DFT results

[HSE06] scandium yttrium aluminum nitride (Sc3YAlN5) (space group I4mm): volume = 11.5 Å³/atom
[HSE06] Tl2AgRhH6 (space group P-3m1): volume = 14.7 Å³/atom
[rev-vdW-DF2] CaGeTe2 (space group C2/m): volume = 30.4 Å³/atom
[r²SCAN] Mg2ZrLi intermetallic (space group P4/mmm): volume = 21.4 Å³/atom
[PET-MAD-S 1.6 (machine-learned potential)] calcium magnesium phosphide (CaMg2P2) (space group P-3m1): volume = 21.5 Å³/atom
[r²SCAN] MnFeInGa (space group Pmmm): volume = 15.5 Å³/atom
[SevenNet-l3i5 (machine-learned potential)] zirconium titanium silicide (ZrTiSi2) (space group P2_1/m): volume = 16.5 Å³/atom
[SCAN+rVV10] cesium scandium chloride (Cs2ScCl5) (space group P4/mmm): volume = 33.9 Å³/atom
[r²SCAN] ruthenium bismuth selenide (RuBiSe) (space group P2_1/c): volume = 21.2 Å³/atom
[LDA] Ir2RhCu intermetallic (space group I-4m2): volume = 13.1 Å³/atom
[PBEsol] AgIn2AsS2 (space group I-4m2), at 1 GPa: volume = 24.9 Å³/atom
[r²SCAN+D3(BJ)] InGa3N3As (space group Cm), (010) biaxial strain, ε = +3%: volume = 15.1 Å³/atom